{"formula": "zinc-blende GaAs", "sg": "F-43m", "case": "Ir on Ga's site, charge 0, spin 1, about Cs symmetry, nucleus: As with 4 Ga at 2.45 to 2.46 Å, 6.19 Å from the atom with the most spin, mean of 4 alike", "xc": "PBEsol on HSE06 geometries", "remark": "the ground state is unsure; the isotropic part lacks core polarization; in a test radical the isotropic part was over 25% off the all-electron value", "⁷⁵As isotropic hyperfine coupling constant a_iso [MHz]": 39.2, "⁷⁵As anisotropic hyperfine constant b (A∥ = a + 2b) [MHz]": 3.54}